Rb2SnH4 (P21/m, no. 11) | r2SCAN meta-GGA | electron band mass: 0.99 mₑ
barium cuprate (BaCuO2) (Cmcm, no. 63) | r2SCAN meta-GGA | hole effective mass along the c axis: 6.2 mₑ | effective mass of holes in the a direction: 12 mₑ
GdYI6 (C2, no. 5) | r²SCAN+rVV10 | opposite-spin valence band edge below the VBM: 0.06 eV | fully spin-polarised energy range at the bottom of the conduction band: 0.30 eV
PdCu5Au2 (I4/mmm, no. 139) | r2SCAN meta-GGA | shortest Cu–Au bond length: 2.64 Å | shortest Cu–Cu distance: 2.64 Å | shortest Pd–Cu bond length: 2.64 Å
C16H15N3O2 (Cc, no. 9) | r²SCAN+rVV10 | nitrogen 2p occupation number per atom: 3.1 | DOS-weighted average of E − E_VBM over occupied N 2p states: -4.88 eV
ErHg3 (P63/mmc, no. 194) | r2SCAN meta-GGA | ρλ along the worst axis: 14.6 ×10⁻¹⁶ Ω m²
RbBi3O4Cl2 (Amm2, no. 38) | r2SCAN meta-GGA | V/N: 20.7 Å³/atom
Sc2Mo4Al3C3 (C2/c, no. 15) | r2SCAN meta-GGA | Sc 3d partial density of states at the Fermi level per eV per Sc atom: 0.58 | Mo 4d partial density of states at the Fermi level per eV per Mo atom: 1.11 | Al 3p partial density of states at the Fermi level per eV per Al atom: 0.23 | C 2p partial density of states at the Fermi level per eV per C atom: 0.12